Calculated properties

Q: What does transition-state theory on RPBE//r2SCAN+rVV10 give for the reaction O-Mn(EtCp)* + H2S → O-Mn(SH)* + EtCpH (co-reactant's ligand exchange; following O-H* + Mn(EtCp)2 → O-Mn(EtCp)* + EtCpH; the grafted Mn is bonded to one O and one OH of the surface) on α-cristobalite SiO2(101) with 4.9 single silanols per nm² (1.63 nm² cell) (remark: r2SCAN+rVV10 missed its lab check on barriers)?
A: The log10 of the rate of crossing the barrier in s⁻¹ (from the gas at 1 Torr, per free site, 100 °C) is -2.0, the log10 of the rate of crossing the barrier in s⁻¹ (from the gas at 1 Torr, per free site, 200 °C) is -1.1, the log10 of the rate of crossing the barrier in s⁻¹ (from the gas at 1 Torr, per free site, 300 °C) is -0.5 and the log10 of the rate of crossing the barrier in s⁻¹ (from the gas at 1 Torr, per free site, 400 °C) is -0.1.

Task: estimate the ωB97M-V/SMD//B3LYP-D4 result for the first transition state in the aqueous cleavage of the Ga-O bond of Ga(OH)2(H2O)-OSn(OH)3 (a cluster model of an oxide of In, Ga, Zn or Sn, such as IGZO or ITO) by H2O2 (keeping its O-O bond) (3 further explicit waters, etchant at 1 mol/L, a path on which the metal first binds the new group; at this point: Ga-O forms and H transfer).
Answer: Ga-O Wiberg bond order (bond to the leaving group) 0.47 and Ga-O Wiberg bond order (forming bond) 0.35

Q: What does r2SCAN+rVV10 give for a free-standing (100) film of 6 cation layers cut from antipolar orthorhombic (Pbca) HfO2 (indexed on a 10.0 × 5.2 × 5.0 Å cell, with 1 HCl taken up on each face per 26 Å² cell) (remark: not checked against measurements; the bare film is only metastable)?
A: The energy change from the bare film (per HCl taken up, negative if favorable) is -2.254 eV.

Task: estimate the DFT (PBEsol) result for C_i migration in InP (indium phosphide) (path: the lowest for long-range travel, charge 0) (remark: a change of spin could lower the barrier).
Answer: migration barrier 1.07 eV

Q: What does ωB97X-D3(BJ) give for the transition state of the gas-phase ligand exchange Ni(CH2CHCH2)Cp + Al(C2H5)3 → Ni(C2H5)Cp + Al(CH2CHCH2)(C2H5)2 (singlet pathway, elementary step 2 of 2) (remark: spin-contaminated)?
A: The Ni-H Mayer bond order (additional bond between the two reactants) is 0.20, the total Hirshfeld charge on the first reactant's atoms is -0.03 e and the magnitude of the net spin population on the first reactant's atoms is 0.01.

Q: What does rev-vdW-DF2 give for MoO2Br2(ads) on Si-terminated t-MoSi2(112) with preadsorbed Si (16.9 nm⁻²) (surface cell area 1.24 nm²) (remark: the surface itself rearranges; the layer rearranges into a lower form than its reference; the layer has a lower arrangement that the search missed)?
A: The shortest bond from adsorbate Mo to surface Si is 2.61 Å, the shortest bond from adsorbate O to surface Si is 1.63 Å, the longest Mo-Br bond length within the adsorbate is 2.54 Å and the longest Mo-O bond length within the adsorbate is 1.94 Å.

Q: What does rev-vdW-DF2 give for B/Ru(10-11) (most favorable site, 1.5 B atoms nm⁻²) (remark: this method missed its lab check on pure metals)?
A: The adsorption energy (B taken from gaseous BH3 minus 3/2 H2, negative if exothermic) is -2.23 eV.

Task: estimate the HSE06 hybrid DFT result for an O atom (bonded to 1 Al at 1.77 Å, 1 Ga at 1.94 Å and 1 In at 2.19 Å; 2.3 Å from the defect's centre; 0.2 Å into the amorphous InGaZnO4 from the interface) at an O vacancy (charge 0; 0.2 Å into the amorphous InGaZnO4 from the interface) in a stack of a-Al2O3 on a-InGaZnO4 (remark: one small model of the interface).
Answer: intrinsic-atomic-orbital (IAO) charge of O (ground state) -0.84 e